When V4SnB2Se (space group P-6m2) (on the lattice of V4SnC2Se) is calculated with DFT (r2SCAN), the resistivity ρ at 300 K is 29 μΩ·cm. We ran MS-B86bl on RuCuAl (space group P4/nmm) and found that its cell volume per atom is 13 A^3/atom. When VW2CN2 (space group C2) (at 10 GPa) is calculated with DFT-PBEsol, the calculated bandgap is 0.0 eV. We ran optB88-vdW on Ti2PtS4Se2 (space group P3m1) and found that its near-Fermi-level density of states (DOS, window half-width ≈ 0.2 eV) is 0.206 states/eV per atom.